First-principles data

According to r²SCAN, monoclinic Ni4AlSi (C2/m) has a plasma frequency of 5.78 eV, a root-mean-square Fermi velocity of 5.02 ×10⁵ m/s, a resistivity–mean free path product (ρλ) of 7.70 ×10⁻¹⁶ Ω m², an ω_p,min of 5.49 eV, an ω_p,max of 5.94 eV and a product of bulk resistivity and mean free path (ρ_0λ) along the optimal axis of 6.91 ×10⁻¹⁶ Ω m².